Compound	Case	Functional	Remark	Barrier for the same area of wall without the defect [eV]
co-substituted Sc_Al–O_N pair at the 180° (21-30) DW in wurtzite-phase AlN	IDB* structure, kink-kink separation 2.5 cells, kink-mediated wall motion using the existing kinks, charge q = +1, defect at (0.333, 0.667, 0) + (-0.333, 0.333, 0) in nonpolar-parent fractional coordinates, areal density 1/(82 Å²) on the wall	PBEsol on r²SCAN+rVV10 geometries	not checked against measurements	0.940
a vacancy of O at the 180° domain wall on (010) in polar orthorhombic (Pca21) ZrO2	with the tetragonal pattern reversed and the polar layers in register, which is locally Pbca, charge +2, defect at (0.25, 0.25, 0.25) of the non-polar parent's cell, 4-fold O site, one defect per 54 Å² of wall, wall moving with oxygen crossing the cation plane	HSE06 on r²SCAN+rVV10 geometries	not checked against measurements	0.768
aluminum replacing hafnium paired with a vacancy of oxygen at the 180-degree domain wall on (100) in polar orthorhombic (Pca21) HfO2	wall without tetragonal-mode reversal or polar-layer shift, moving with O kept inside its metal tetrahedron, one q = +1 complex per 51 Å² of wall, located at (0, 0, 0) and (0.25, -0.25, -0.25) in the non-polar parent cell, 3-fold O site	HSE06 on r²SCAN+rVV10 geometries	not checked against measurements; depends on the cell's width	0.337
yttrium replacing hafnium paired with a vacancy of oxygen at the 180-degree domain wall on (010) in polar orthorhombic (Pca21) Hf0.5Zr0.5O2	for a complex in the +1 charge state at (0, 0, 0) and (0.25, -0.25, 0.25) of the nonpolar parent cell, one per 53 Å² of wall, 3-fold oxygen site, cation layers alternating along c, tetragonal distortion inverted, polar layers in registry, Pbca-like wall advancing as O moves through the cation plane	r²SCAN on r²SCAN+rVV10 geometries	not checked against measurements	0.774
C dopant on the N sublattice at the (10-10)-plane 180° domain wall in wurtzite AlN	zigzag IDB* held planar during migration, +4% biaxial strain normal to the polar axis, one defect in charge state -1 per 94 Å² of boundary	r²SCAN on r²SCAN+rVV10 geometries	not checked against measurements	2.039
vacant N site at the (21-30)-oriented 180° domain wall in w-AlN	IDB* domain wall, kink-to-kink distance 2½ cells, step carried by the kinks already present, charge state q = +1, planar defect density of 1 per 82 Å² of wall	r²SCAN+rVV10	not checked against measurements	1.025
a proton bound to N at the 180° domain wall on (10-10) in wurtzite GaN	the zigzag inversion boundary IDB*, charge +1, one defect per 99 Å² of wall, wall moving held flat	r²SCAN+rVV10	not checked against measurements	3.439
Gd_Hf at the 180° domain wall on (110) in polar orthorhombic Hf0.5Zr0.5O2 (space group Pca2_1)	with the tetragonal pattern reversed and the polar layers in register, cations ordered in planes that alternate along c, charge -1, defect at (0.5, 0.5, 0) of the non-polar parent's cell, one defect per 74 Å² of wall, wall moving with oxygen crossing the cation plane	r²SCAN+rVV10	not checked against measurements; depends on the cell's width	0.245
N in place of O at the 180° domain wall on (010) in polar orthorhombic (Pca21) HfO2	with the tetragonal pattern reversed and the polar layers in register, which is locally Pbca, at +1% biaxial strain across the polar axis, charge -1, defect at (0.25, 0.75, 0.25) of the non-polar parent's cell, 3-fold O site, one defect per 53 Å² of wall, wall moving with oxygen crossing the cation plane	r²SCAN+rVV10	not checked against measurements	0.860
co-substituted Sc_Ga–O_N pair at the 180° (21-30) DW in wurtzite-phase GaN	IDB* structure, kink-kink separation 2.5 cells, kink-mediated wall motion using the existing kinks, charge q = +1, defect at (0.333, 0.667, 0) + (-0.333, 0.333, 0) in nonpolar-parent fractional coordinates, areal density 1/(87 Å²) on the wall	PBEsol on r²SCAN+rVV10 geometries	not checked against measurements	1.095
La in place of Hf at the 180° domain wall on (010) in polar orthorhombic (Pca21) HfO2	with the tetragonal pattern kept and the polar layers in register, at -1% biaxial strain across the polar axis, charge -1, defect at (0, 0, 0) of the non-polar parent's cell, one defect per 53 Å² of wall, wall moving with oxygen staying in its cation tetrahedron	HSE06 on r²SCAN+rVV10 geometries	not checked against measurements	0.193
Zr_Hf at the 180° domain wall on (010) in polar orthorhombic Hf0.5Zr0.5O2 (space group Pca2_1)	with the tetragonal pattern kept and the polar layers in register, cations ordered in planes that alternate along c, at -2% biaxial strain across the polar axis, charge 0, defect at (0, 0, 0) of the non-polar parent's cell, one defect per 53 Å² of wall, wall moving with oxygen staying in its cation tetrahedron	PBEsol on r²SCAN+rVV10 geometries	not checked against measurements	0.130
La_Hf at the 180° domain wall on (010) in polar orthorhombic Hf0.5Zr0.5O2 (space group Pca2_1)	with the tetragonal pattern kept and the polar layers in register, cations ordered in planes that alternate along c, at -2% biaxial strain across the polar axis, charge -1, defect at (0, 0, 0) of the non-polar parent's cell, one defect per 53 Å² of wall, wall moving with oxygen staying in its cation tetrahedron	PBEsol on r²SCAN+rVV10 geometries	not checked against measurements	0.130
Nb dopant on the Ti sublattice at the (100)-plane 180° domain wall in tetragonal PbTiO3	under SrTiO3 epitaxial constraint on a and b, charge state +1, defect at (0.5, 0.5, 0.5) in paraelectric-cell coordinates, wall area per defect 145 Å², wall advancing as a flat plane	r²SCAN+rVV10	not checked against measurements	0.753
Y_Hf–V_O complex at the head-to-tail 90° (011) domain wall in orthorhombic Pca21 HfO2	a twin that exchanges b and c, by the operation (a,c,b), charge +1, defect at (0.5, 0, 0.5) and (0.25, -0.25, 0.75) of the non-polar parent's cell, 3-fold O site, one defect per 74 Å² of wall, wall moving with oxygen staying in its cation tetrahedron	LDA on r²SCAN+rVV10 geometries	not checked against measurements	0.088
Ti_Hf at the 180° domain wall on (100) in polar orthorhombic HfO2 (space group Pca2_1)	no sign change of the tetragonal X_2⁻ mode, polar layers in register, net charge 0, defect at fractional position (0, 0, 0) of the nonpolar parent, wall area 51 Å² per defect, wall migration by the shift-inside path (O stays in its cation tetrahedron)	PBEsol on r²SCAN+rVV10 geometries	not checked against measurements; depends on the cell's width	0.321
O in place of N at the 180° domain wall on (10-10) in wurtzite AlN	the zigzag inversion boundary IDB*, at +2% biaxial strain across the polar axis, charge +1, one defect per 93 Å² of wall, wall moving held flat	PBEsol on r²SCAN+rVV10 geometries	not checked against measurements	2.288
W dopant on the Ti sublattice at the (100)-plane 180° domain wall in tetragonal PbTiO3	under SrTiO3 epitaxial constraint on a and b, charge state +2, defect at (0.5, 0.5, 0.5) in paraelectric-cell coordinates, wall area per defect 65 Å², wall advancing as a flat plane	r²SCAN+rVV10	not checked against measurements	0.317
molybdenum substituted for niobium at the 180° domain wall on the (11-20) plane of LiNbO3 (space group R3c)	Y wall, defect charge +1, fractional position (0.5, 0.5, 0.5) in the non-polar parent's rhombohedral cell, areal density one defect per 82 Å²	PBEsol on r²SCAN+rVV10 geometries	not checked against measurements	0.172
co-substituted B_Al–O_N pair at the 180° (10-10) DW in wurtzite-phase AlN	IDB*-type inversion domain wall (zigzag), defect in the +1 charge state at (0.333, 0.667, 0) and (0.333, 0.667, -0.5) of the non-polar reference cell, areal defect density 1/93 Å⁻², flat-wall migration	PBEsol on r²SCAN+rVV10 geometries	not checked against measurements	2.868
In_Hf at the 180° domain wall on (010) in polar orthorhombic Hf0.5Zr0.5O2 (space group Pca2_1)	Pbca-like DW, reversed tetragonal mode, in-register polar layers, c-layered cations, q = -1, defect at nonpolar parent position (0, 0, 0), A_DW = 53 Å² per defect, DW motion via the through-cation-plane O path	r²SCAN+rVV10	not checked against measurements	0.743
a proton bound to O at the 180° domain wall on (11-20) in wurtzite ZnO	the armchair inversion boundary, charge +1, one defect per 116 Å² of wall, wall moving held flat	HSE06 on r²SCAN+rVV10 geometries	not checked against measurements	0.965
a vacancy of N at the 180° domain wall on (10-10) in wurtzite GaN	the zigzag inversion boundary IDB*, charge +3, one defect per 99 Å² of wall, wall moving held flat	HSE06 on r²SCAN+rVV10 geometries	not checked against measurements	3.425
Si_Hf at the head-to-tail 90° (011) DW in o-HfO2 (Pca21)	twin law (a,c,b) exchanging the b and c axes, defect in the 0 charge state at (0, 0, 0) of the nonpolar parent structure, one every 74 Å² of wall, wall migration path keeping each O in its own cation tetrahedron	PBEsol on r²SCAN+rVV10 geometries	not checked against measurements	0.079